First-principles data

AgCd2(BO3)2 (No. 2) / r²SCAN shifted to the HSE06 gap / direct-transition absorption coefficient α(589 nm) 15 per μm
a-Ti0.7Mg0.3O1.7/4H-SiC gate stack / r²SCAN with hybrid band edges (remark: a learned potential made the glass; this method failed a lab check: barrier for electrons) / electron barrier height -0.282 eV
Y2MnAl3 (No. 194) / r²SCAN with spin–orbit coupling / orbital contribution to the Mn magnetic moment with spins oriented along the c axis 0.006 Bohr magnetons / Mn orbital magnetic moment (spin quantization axis along a) 0.009 Bohr magnetons
iridium monoboride (No. 187), 193Ir Mössbauer effect / r²SCAN / Ir quadrupole splitting -3.31 mm/s / EFG Vzz (Ir) -21.5 ×10²¹ V/m² / Ir quadrupolar asymmetry parameter ηQ 0.00
LiCaPt2Si2 (P-3m1) / r²SCAN / EFG Vzz (Pt) 14.1 ×10²¹ V/m²
La3AgSnS7 (No. 173), mobile electrons / HSE06 with spin–orbit coupling / Seebeck coefficient S at T = 600 K and doping concentration 1e+21 cm⁻³ -107 uV/K
Ag2TiV2S6 (No. 12) / r²SCAN with spin–orbit coupling / m_orb(Ti) for M ∥ [302] -0.003 Bohr magnetons / m_orb(V) for M ∥ [302] -0.023 Bohr magnetons
Sr2YIrO6 (No. 14), 193Ir Mössbauer effect / r²SCAN / Ir quadrupole splitting -1.50 mm/s / EFG Vzz (Ir) -8.68 ×10²¹ V/m² / Ir quadrupolar asymmetry parameter ηQ 0.88
Ta6O13(TeO3)2 (No. 176), Te(Ta) defect, in the growth environment that most promotes this defect / r²SCAN+rVV10 with HSE06 band edges / defect formation energy at mid-gap 0.62 eV
SnS2 (R-3m), holes / HSE06 with spin–orbit coupling / Seebeck coefficient S at T = 900 K and doping concentration 1e+18 cm⁻³ 855 uV/K / Seebeck coefficient S at T = 900 K and doping concentration 1e+19 cm⁻³ 656 uV/K / Seebeck coefficient S at T = 900 K and doping concentration 1e+20 cm⁻³ 458 uV/K / Seebeck coefficient S at T = 900 K and doping concentration 1e+21 cm⁻³ 264 uV/K
MgAg2Au (No. 123) / r²SCAN / EFG Vzz (Au) -8.58 ×10²¹ V/m² / Au quadrupolar asymmetry parameter ηQ 0.00 / Au quadrupolar coupling constant CQ (absolute value) 114 MHz / highest nuclear quadrupole resonance frequency of gold 56.8 MHz
Tb2BiO2 (I4/mmm) / r²SCAN / light transmittance τv of a 10 nm layer 84 %
CuAuTeSe3 (No. 11), holes / r²SCAN with spin–orbit coupling (remark: The undoped crystal's own electrons and holes change the coefficient by 10 μV/K or more up to 10¹⁹ per cm³ at 300 K, up to 10²⁰ at 600 K and up to 10²⁰ at 900 K, and the second set's often at heavier doping and lower temperature too. Those values, of which some even have their sign reversed, hang on the gap, and on giving electrons and holes the same relaxation time. r2SCAN usually makes a gap too narrow. HSE06 gives these bands a gap of 0.37 eV) / Seebeck coefficient S at T = 900 K and doping concentration 1e+19 cm⁻³ -6 uV/K
V2NiRh5 (No. 139) / r²SCAN with spin–orbit coupling / Ni orbital magnetic moment (spin quantization axis along a) 0.029 Bohr magnetons
hexagonal osmium diboride / r²SCAN / EFG Vzz (Os) -22.8 ×10²¹ V/m² / Os quadrupolar asymmetry parameter ηQ 0.00 / Os quadrupolar coupling constant CQ (absolute value) 473 MHz / highest nuclear quadrupole resonance frequency of osmium 237 MHz
6H-SiC (P63mc), B on C's site, site 2b at 1/3 2/3 0.04 / HSE06 / zero-phonon line for electron capture in charge state 0 2.18 eV / structural relaxation energy after a defect of charge 0 captures an electron 0.48 eV / average phonon energy for electron capture in charge state 0 89 meV / emission peak energy for radiative electron capture in charge state 0 1.70 eV / PL band width W(300 K) for electron capture by the 0 state 0.50 eV